DFT results

Formula; Space group; Theory; Remark; Result
Bi3FeNi2S8; R-3m; PET-OMat-S (machine-learned potential); -; "shear modulus (VRH average) 27.39 GPa; VRH-averaged elastic modulus E 70.84 GPa; second-order elastic constant C11 89.32 GPa; second-order elastic constant C12 37.88 GPa; second-order elastic constant C13 38.92 GPa; second-order elastic constant C33 105.1 GPa"
MoO3; P6/mmm; PET-MAD-S 1.6 (machine-learned potential); -; "shear modulus (VRH average) 105.7 GPa; VRH-averaged elastic modulus E 260.7 GPa; second-order elastic constant C11 339.4 GPa; second-order elastic constant C12 82.82 GPa; second-order elastic constant C13 35.55 GPa; second-order elastic constant C33 489.5 GPa"
MnPtSb; P4_2/mmc; SevenNet-l3i5 (machine-learned potential); -; "shear modulus (VRH average) 28.46 GPa; VRH-averaged elastic modulus E 79.51 GPa; second-order elastic constant C11 159.2 GPa; second-order elastic constant C12 115.0 GPa; second-order elastic constant C13 114.8 GPa; second-order elastic constant C33 152.0 GPa"
CoPtNi; P3m1; EAM (force field); -; "shear modulus (VRH average) 57.76 GPa; VRH-averaged elastic modulus E 157.1 GPa; second-order elastic constant C11 288.1 GPa; second-order elastic constant C12 155.9 GPa; second-order elastic constant C13 129.3 GPa; second-order elastic constant C33 280.5 GPa"
ZnNi3O4; Pm-3m; rigid-ion Morse (force field); not the ground state; "shear modulus (VRH average) 116.4 GPa; VRH-averaged elastic modulus E 291.0 GPa; maximum zone-centre vibrational frequency of the computational cell 677.2 1/cm; mixing energy relative to NiO and ZnO in the Fm-3m structure 0.236 meV/atom; Poisson's ratio (Voigt–Reuss–Hill average) 0.250; polycrystalline longitudinal sound velocity 7.104 km/s"
InBi2GaO6; R3; SevenNet-0 (machine-learned potential); -; "shear modulus (VRH average) 37.51 GPa; VRH-averaged elastic modulus E 99.48 GPa; second-order elastic constant C11 184.6 GPa; second-order elastic constant C12 112.1 GPa; second-order elastic constant C13 47.33 GPa; second-order elastic constant C33 121.5 GPa"
BaSrSbVO6; Pm; PET-OMat-S (machine-learned potential); doubtful: it relaxed to a cell whose proportions differ from the given one's by over 8%; "shear modulus (VRH average) 28.09 GPa; VRH-averaged elastic modulus E 73.27 GPa; maximum zone-centre vibrational frequency of the computational cell 807.7 1/cm; mixing energy relative to Ba2SbVO6 and Sr2SbVO6 in the Pm structure 13.29 meV/atom; Poisson's ratio (Voigt–Reuss–Hill average) 0.304; polycrystalline longitudinal sound velocity 4.593 km/s"
Lu3ScS4; Pm-3m; MACE-MPA-0 (machine-learned potential); -; "shear modulus (VRH average) 49.43 GPa; VRH-averaged elastic modulus E 128.1 GPa; maximum zone-centre vibrational frequency of the computational cell 276.5 1/cm; mixing energy relative to ScS and LuS in the Fm-3m structure 11.06 meV/atom; Poisson's ratio (Voigt–Reuss–Hill average) 0.295; polycrystalline longitudinal sound velocity 4.756 km/s"